Calculated properties

crystal & symmetry & system & functional & remark & result \\
\hline
monoclinic vanadium tetraphosphide (VP$_{4}$) & C2/m, No. 12 & (001) face, slab thickness = 19.5 Å & DFT-LDA & - & work function 5.4 eV \\
In4Se3S & - & sheet & r2SCAN meta-GGA & doubtful & ionisation energy 6.3 eV \\
orthorhombic Ag$_{2}$SnTe$_{3}$ & Cmc2$_{1}$, No. 36 & (100) face, slab thickness = 13.5 Å & HISS & - & CBM depth below vacuum 4.1 eV \\
monoclinic RhAsP & P2$_{1}$/c, No. 14 & - & optB86b-vdW & - & calculated lowest direct band-gap energy E$_{dir}$ 0.549 eV \\
monoclinic ordered InAs$_{0.2}$Sb$_{0.8}$ & Cm, No. 8 & - & r2SCAN+D3(BJ)-ATM & doubtful: it includes the strain energy of another functional's geometry & enthalpy of formation -0.2 eV per atom \\
orthorhombic YRu$_{2}$GeC & Cmcm, No. 63 & neutral Ru on the Ge site, 30-atom simulation cell, with respect to the elemental phases & r2SCAN meta-GGA & - & defect formation enthalpy ΔH$_{f}$ 1.3 eV \\
Sr2HgAsSb & Cmc21 & (010) surface, 16.7 Å film & MACE-MPA-0 (machine-learned potential) & - & γ$_{surf}$ 0.6 J m⁻² \\
Ta3Nb4Co6 & R-3m & (10-11) surface, 8.4 Å film & HSE06 hybrid DFT & - & calculated energy gap 0.0 eV \\
orthorhombic Li$_{2}$BF$_{5}$ & Fddd, No. 70 & Ge at the B position, substitution level 1/4 & r2SCAN meta-GGA & doubtful: two programs disagree under PBEsol & highest spin moment of any atom 0.384 Bohr magnetons \\
cubic Ti$_{6}$Ga$_{2}$O & Fm-3m, No. 225 & (111) face, slab thickness = 9.3 Å & SG4 & doubtful: it includes the strain energy of another functional's geometry & γ$_{surf}$ 2.4 J m⁻² \\
AuNi3In & C2/m & - & SevenNet-0 (machine-learned potential) & - & compression modulus 144 GPa \\
tetragonal Ru$_{2}$IrSi$_{3}$ & P4/mmm, No. 123 & - & DFT (PBEsol) & - & lowest optical phonon frequency at Γ (imaginary shown as negative) 86.74 1/cm \\